Computed values

| Formula | Case | Functional | Remark | Result |
|---|---|---|---|---|
| Ru(0001) surface, no adsorbates or surface termination groups | reaction AlMe2* → AlMe* + Me* (further dissociation; following AlMe3 → AlMe2* + Me*; the grafted Al is bonded to three Ru of the surface), 1.01 nm² cell | r2SCAN+rVV10 | not checked against measurements; a higher saddle may lie on the way; a ligand had already left the adsorbed group, unlike in the equation; other bonds change too; the starting fragment isn't quite the equation's; the surface rearranged as it relaxed | reverse barrier 0.39 eV |
| Si dangling bond back-bonded to two N and one O near the Si2N2O/Si(001) interface | 3.4 Å into the amorphous Si2N2O from interface 2, total charge 0, reaction: Si-H + HF → Si-F + H2 | r2SCAN | one path at one site in one model; not checked against measurements | reverse barrier 2.21 eV |
| Si dangling bond back-bonded to two Si and one O near the interface of the HfO2/SiO2/Si(001) stack | 0.5 Å into the Si from interface 4, the lower (001) face of Si against SiO2, total charge 0, reaction: Si-H → bare Si + H on a nearby anion | RPBE | one path at one site in one model; the end is hardly a minimum; the products have a lower arrangement; no saddle lies above both ends; the same calculation in HSE06 missed its lab check | reverse barrier 0.00 eV |
| otherwise H-terminated Si(110) | reaction GeH3* + H* → GeH2* + H2(g) (elimination from an adsorbed fragment; the group's H leaves with the other site's H) at two bonded surface atoms (Ge-GeH3 and Ge-H), 1.25 nm² cell | RPBE//r2SCAN+rVV10 | not checked against measurements; may be too high, as the path was followed without spin; the path's product lies well above the lowest | reverse barrier (from the adsorbed products) 0.32 eV |
| otherwise H-covered Si(001)-2×1 | reaction SiH2CH3* + H* → SiH2* + CH4(g) (elimination from an adsorbed fragment; the group's CH3 leaves with the other site's H) at the two atoms of one dimer (Si-SiH2CH3 and Si-H), 2.36 nm² cell | RPBE//r2SCAN+rVV10 | not checked against measurements; may be too high, as the path was followed without spin; the path's product lies well above the lowest | reverse barrier (from the adsorbed products) 0.71 eV |
| N dangling bond (backed by two Si) near the interface of Si3N4 on Si(001) | 3.0 Å into the amorphous Si3N4 from interface 1, total charge 0, reaction: N• + H2 → N-H + H | r2SCAN+rVV10 | one path at one site in one model; the released atom ends up bonded, not free; an end point may not be fully relaxed; not checked against measurements | reverse barrier 1.05 eV |
| Ge dangling bond with two Ge and one Si back-bond near the SiO2/Si0.25Ge0.75(001) interface, the Si0.25Ge0.75 relaxed | 0.5 Å into the Si0.25Ge0.75 from interface 2, total charge 0, reaction: Ge• + H2 → Ge-H + H | r2SCAN | one path at one site in one model; the released atom ends up bonded, not free; the same calculation in HSE06 missed its lab check | reverse barrier 0.92 eV |
| a regular O atom near the interface of amorphous Al2O3 on amorphous InGaZnO4 | 2.4 Å into the amorphous InGaZnO4 from interface 1, total charge +1, reaction: O-H → H on another O, sought towards the channel's middle | HISS | one path at one site in one model; may include a change elsewhere in the stack; the products have a lower arrangement; not checked against measurements | reverse barrier 0.29 eV; reaction energy (final less initial state) -0.03 eV |
| dangling bond on an N atom bonded to two Si and one Al, near Si3N4/polar-Al0.25Ga0.75N interfaces | 1.2 Å into the amorphous Si3N4 from interface 1, the metal face, (0001), of Al0.25Ga0.75N against Si3N4, total charge 0, reaction: N-H + H′2 → N-H′ + HH′ | HSE06 | one path at one site in one model; an end point may not be fully relaxed; more than one step, with one saddle converged; the path dips below its end; not checked against measurements | reverse barrier 1.25 eV |
| near-interface oxygen vacancy in a-SiO2/a-InGaZnO4, structural model 2 | 0.4 Å into the amorphous SiO2 from interface 1, total charge +1, reaction: H in the O vacancy → the vacancy + H on a nearby anion | HSE06 | one path at one site in one model; an end point may not be fully relaxed; may include a change elsewhere in the stack; more than one step, with one saddle converged; the products have a lower arrangement; not checked against measurements | reverse barrier 0.21 eV |
| α-quartz SiO2(0001) with 9.7 Q2 silanols (OH groups) per nm² | etch step (*O)2SiF2 + HF(g) + HF(g) → (*O)SiF3 + *OH + HF(g) (HF breaking the Si-O back bond, with a second HF as the proton's relay), 1.44 nm² cell | HSE06-D3(BJ)//r2SCAN+rVV10 | r2SCAN+rVV10 missed its lab check on barriers; a higher saddle may lie on the way; the saddle covers only a later part of the step; the saddle covers only part of the step | reverse barrier (from the adsorbed products) 0.66 eV |
| In0.5Ga0.5As(110) at zero adsorbate coverage | etch step *AsH2 + *AsH → *As + AsH3(g) (AsH3 forming from AsH2 and a neighbouring AsH; once the site has reacted with 3 HF), 1.46 nm² cell | RPBE//r2SCAN+rVV10 | not checked against measurements; a higher saddle may lie on the way; the alloy is an ordered stand-in; the initial surface may have a lower form; the saddle covers only a later part of the step; the saddle covers only part of the step | reverse barrier (from the adsorbed products) 0.24 eV |